First-principles data

K2Te in Fm-3m; r²SCAN+rVV10 shifted to the HSE06 gap; long-wavelength limit of the optical refractive index n∞: 1.87; high-frequency dielectric constant ε∞: 3.51; RI at 589 nm: 1.99; Abbe coefficient: 9.3; direct-transition absorption onset at α = 1 × 10⁴ cm⁻¹: 3.06 eV; computed optical absorption onset relative to Eg: 0.06 eV
MgCd3Cl8 in R-3m; r²SCAN+rVV10 shifted to the HSE06 gap; long-wavelength limit of the optical refractive index n∞: 1.81; high-frequency dielectric constant ε∞: 3.28; RI at 589 nm: 1.84; optical birefringence (λ → ∞): 0.040; Δn(589 nm): 0.043; Abbe coefficient: 40
Bi3AsS3 in P21/m; r²SCAN+rVV10 shifted to the HSE06 gap; long-wavelength limit of the optical refractive index n∞: 4.88; high-frequency dielectric constant ε∞: 23.8; RI at 589 nm: 4.43; optical birefringence (λ → ∞): 1.505; Δn(589 nm): 0.987; direct-transition absorption onset at α = 1 × 10⁴ cm⁻¹: 0.84 eV
RbUOSe2 in P21/m; r²SCAN+rVV10 shifted to the HSE06 gap; long-wavelength limit of the optical refractive index n∞: 2.14; high-frequency dielectric constant ε∞: 4.60; RI at 589 nm: 2.25; optical birefringence (λ → ∞): 0.293; Δn(589 nm): 0.378; direct-transition absorption onset at α = 1 × 10⁴ cm⁻¹: 2.75 eV
Ba3SeTe2 in P-3m1, No. 164; r²SCAN+rVV10 shifted to the HSE06 gap; long-wavelength limit of the optical refractive index n∞: 2.29; high-frequency dielectric constant ε∞: 5.24; RI at 589 nm: 2.48; optical birefringence (λ → ∞): 0.005; Δn(589 nm): 0.001; direct-transition absorption onset at α = 1 × 10⁴ cm⁻¹: 2.72 eV
K2NaIrCl6 (potassium sodium iridium chloride) in I4/m, No. 87; r²SCAN+rVV10 shifted to the HSE06 gap; long-wavelength limit of the optical refractive index n∞: 1.80; high-frequency dielectric constant ε∞: 3.23; RI at 589 nm: 1.83; optical birefringence (λ → ∞): 0.004; Δn(589 nm): 0.008; Abbe coefficient: 28
Ba3SrIrO6 (barium strontium iridium oxide) in R-3c, No. 167; r²SCAN shifted to the HSE06 gap; long-wavelength limit of the optical refractive index n∞: 2.22; high-frequency dielectric constant ε∞: 4.92; RI at 589 nm: 1.88; optical birefringence (λ → ∞): 0.142; Δn(589 nm): 0.272; direct-transition absorption onset at α = 1 × 10⁴ cm⁻¹: 1.50 eV
ILaO in P4/nmm, No. 129; r²SCAN shifted to the HSE06 gap+SOC; long-wavelength limit of the optical refractive index n∞: 2.10; high-frequency dielectric constant ε∞: 4.40; RI at 589 nm: 2.16; optical birefringence (λ → ∞): 0.080; Δn(589 nm): 0.087; Abbe coefficient: 27
CsTiSnCl6 (cesium titanium tin chloride) in C2, No. 5; r²SCAN+U+rVV10 shifted to the HSE06 gap; long-wavelength limit of the optical refractive index n∞: 1.82; high-frequency dielectric constant ε∞: 3.33; RI at 589 nm: 1.88; optical birefringence (λ → ∞): 0.124; Δn(589 nm): 0.167; Abbe coefficient: 15
Rb2TiAt6 in Fm-3m; r²SCAN shifted to the HSE06 gap+SOC; long-wavelength limit of the optical refractive index n∞: 2.79; high-frequency dielectric constant ε∞: 7.79; RI at 589 nm: 2.16; direct-transition absorption onset at α = 1 × 10⁴ cm⁻¹: 1.17 eV; computed optical absorption onset relative to Eg: 0.06 eV; direct-transition absorption onset at α = 10 × 10⁴ cm⁻¹: 1.32 eV
V3Ni5Sb5 (vanadium nickel antimonide) in C2, No. 5; r²SCAN shifted to the HSE06 gap; long-wavelength limit of the optical refractive index n∞: 4.89; high-frequency dielectric constant ε∞: 23.9; RI at 589 nm: 4.67; optical birefringence (λ → ∞): 0.078; Δn(589 nm): 0.825; direct-transition absorption onset at α = 1 × 10⁴ cm⁻¹: 1.01 eV
SrCrF4 (strontium chromium fluoride) in I4/mcm, No. 140; r²SCAN+U shifted to the HSE06 gap; long-wavelength limit of the optical refractive index n∞: 1.50; high-frequency dielectric constant ε∞: 2.24; RI at 589 nm: 1.50; optical birefringence (λ → ∞): 0.006; Δn(589 nm): 0.008; Abbe coefficient: 76
O6PoRa2Sr in R-3, No. 148; r²SCAN shifted to the HSE06 gap; long-wavelength limit of the optical refractive index n∞: 1.97; high-frequency dielectric constant ε∞: 3.87; RI at 589 nm: 2.02; optical birefringence (λ → ∞): 0.008; Δn(589 nm): 0.009; Abbe coefficient: 26
PbLa2Br2 in R-3m; r²SCAN+rVV10 shifted to the HSE06 gap; long-wavelength limit of the optical refractive index n∞: 3.47; high-frequency dielectric constant ε∞: 12.0; RI at 589 nm: 2.79; optical birefringence (λ → ∞): 0.815; Δn(589 nm): 1.503; direct-transition absorption onset at α = 1 × 10⁴ cm⁻¹: 0.83 eV
KCeGeSe4 in P21; r²SCAN+rVV10 shifted to the HSE06 gap; long-wavelength limit of the optical refractive index n∞: 2.26; high-frequency dielectric constant ε∞: 5.09; RI at 589 nm: 2.36; optical birefringence (λ → ∞): 0.107; Δn(589 nm): 0.139; direct-transition absorption onset at α = 1 × 10⁴ cm⁻¹: 2.58 eV
MgO6Si2V in C2/c, No. 15; r²SCAN+U shifted to the HSE06 gap; long-wavelength limit of the optical refractive index n∞: 1.69; high-frequency dielectric constant ε∞: 2.86; RI at 589 nm: 1.71; optical birefringence (λ → ∞): 0.014; Δn(589 nm): 0.015; Abbe coefficient: 55
K2O8V3 fresnoite; r²SCAN+U shifted to the HSE06 gap; long-wavelength limit of the optical refractive index n∞: 1.89; high-frequency dielectric constant ε∞: 3.57; RI at 589 nm: 1.96; optical birefringence (λ → ∞): 0.022; Δn(589 nm): 0.024; Abbe coefficient: 13
NaCa2ReN4 in Pmn21; r²SCAN shifted to the HSE06 gap; long-wavelength limit of the optical refractive index n∞: 2.20; high-frequency dielectric constant ε∞: 4.84; RI at 589 nm: 2.30; optical birefringence (λ → ∞): 0.049; Δn(589 nm): 0.060; Abbe coefficient: 15
Ba2CuF14Fe2Mg in C2/c, No. 15; r²SCAN+U shifted to the HSE06 gap; long-wavelength limit of the optical refractive index n∞: 1.50; high-frequency dielectric constant ε∞: 2.26; RI at 589 nm: 1.51; optical birefringence (λ → ∞): 0.012; Δn(589 nm): 0.013; Abbe coefficient: 84
Ge2O7ScTm in C2, No. 5; r²SCAN shifted to the HSE06 gap; long-wavelength limit of the optical refractive index n∞: 1.80; high-frequency dielectric constant ε∞: 3.23; RI at 589 nm: 1.82; optical birefringence (λ → ∞): 0.034; Δn(589 nm): 0.035; Abbe coefficient: 50
FInN in C2/m, No. 12; r²SCAN+rVV10 shifted to the HSE06 gap; long-wavelength limit of the optical refractive index n∞: 2.02; high-frequency dielectric constant ε∞: 4.07; RI at 589 nm: 2.19; optical birefringence (λ → ∞): 0.354; Δn(589 nm): 0.488; direct-transition absorption onset at α = 1 × 10⁴ cm⁻¹: 3.27 eV
LiO4PPb in Pna2_1, No. 33; r²SCAN shifted to the HSE06 gap+SOC; long-wavelength limit of the optical refractive index n∞: 1.86; high-frequency dielectric constant ε∞: 3.45; RI at 589 nm: 1.90; optical birefringence (λ → ∞): 0.012; Δn(589 nm): 0.014; Abbe coefficient: 32
MgAlF5 (magnesium aluminum fluoride) in C2/c, No. 15; r²SCAN shifted to the HSE06 gap; long-wavelength limit of the optical refractive index n∞: 1.37; high-frequency dielectric constant ε∞: 1.87; RI at 589 nm: 1.37; optical birefringence (λ → ∞): 0.010; Δn(589 nm): 0.011; Abbe coefficient: 140
C8H10Cl2O4Pb2 in P2_1/c, No. 14; r²SCAN+rVV10 shifted to the HSE06 gap; long-wavelength limit of the optical refractive index n∞: 1.87; high-frequency dielectric constant ε∞: 3.49; RI at 589 nm: 1.91; optical birefringence (λ → ∞): 0.077; Δn(589 nm): 0.083; Abbe coefficient: 33
CsK2AgO2 (cesium potassium silver oxide) in I4/mmm, No. 139; r²SCAN+rVV10 shifted to the HSE06 gap; long-wavelength limit of the optical refractive index n∞: 1.89; high-frequency dielectric constant ε∞: 3.57; RI at 589 nm: 1.97; optical birefringence (λ → ∞): 0.171; Δn(589 nm): 0.216; Abbe coefficient: 14
Sr2TaVO6 (strontium tantalum vanadium oxide) in P2_1/c, No. 14; r²SCAN+U shifted to the HSE06 gap; long-wavelength limit of the optical refractive index n∞: 2.13; high-frequency dielectric constant ε∞: 4.52; RI at 589 nm: 2.22; optical birefringence (λ → ∞): 0.046; Δn(589 nm): 0.092; direct-transition absorption onset at α = 1 × 10⁴ cm⁻¹: 2.90 eV
Hf2CoIrBi2 in Pm; r²SCAN shifted to the HSE06 gap; long-wavelength limit of the optical refractive index n∞: 4.17; high-frequency dielectric constant ε∞: 17.4; RI at 589 nm: 4.99; optical birefringence (λ → ∞): 0.017; Δn(589 nm): 0.035; direct-transition absorption onset at α = 1 × 10⁴ cm⁻¹: 0.94 eV
AlO6SbSr2 in Fm-3m, No. 225; r²SCAN shifted to the HSE06 gap; long-wavelength limit of the optical refractive index n∞: 1.86; high-frequency dielectric constant ε∞: 3.48; RI at 589 nm: 1.89; Abbe coefficient: 52; direct-transition absorption onset at α = 1 × 10⁴ cm⁻¹: 4.95 eV; computed optical absorption onset relative to Eg: 0.82 eV
Ra2ScPuO6 (radium scandium plutonium oxide) in Fm-3m, No. 225; r²SCAN shifted to the HSE06 gap; long-wavelength limit of the optical refractive index n∞: 2.08; high-frequency dielectric constant ε∞: 4.33; RI at 589 nm: 2.13; Abbe coefficient: 24; direct-transition absorption onset at α = 1 × 10⁴ cm⁻¹: 2.86 eV; computed optical absorption onset relative to Eg: 0.03 eV
C3Cl3CsO3Os in P2_1/c, No. 14; r²SCAN shifted to the HSE06 gap; long-wavelength limit of the optical refractive index n∞: 1.76; high-frequency dielectric constant ε∞: 3.09; RI at 589 nm: 1.80; optical birefringence (λ → ∞): 0.035; Δn(589 nm): 0.042; Abbe coefficient: 27
Ba2AgNi3F12 (barium silver nickel fluoride) in C2/m, No. 12; r²SCAN+U shifted to the HSE06 gap; long-wavelength limit of the optical refractive index n∞: 1.63; high-frequency dielectric constant ε∞: 2.67; RI at 589 nm: 1.56; optical birefringence (λ → ∞): 0.152; Δn(589 nm): 0.223; direct-transition absorption onset at α = 1 × 10⁴ cm⁻¹: 1.95 eV
Ag2Co3O14P4 in P-1, No. 2; r²SCAN+U shifted to the HSE06 gap; long-wavelength limit of the optical refractive index n∞: 1.77; high-frequency dielectric constant ε∞: 3.14; RI at 589 nm: 1.79; optical birefringence (λ → ∞): 0.032; Δn(589 nm): 0.034; Abbe coefficient: 50